First-principles data

We ran DFT-r2SCAN on In2GaSb3 in Cc and found that its formation enthalpy is -0.2 eV per atom.